Computed values

At the r²SCAN + transition-state theory level, H interstitial defect in amorphous InGaZnO$_{4}$ (sample #5, 168 atoms) (remark: a learned potential made the glass; the activation energy is too high, to judge by measurements) shows a log10(D [cm²/s]) (q = +1, T = 100 °C) of -16.9, a log10(D [cm²/s]) (q = +1, T = 200 °C) of -13.7 and a log10(D [cm²/s]) (q = +1, T = 300 °C) of -11.6.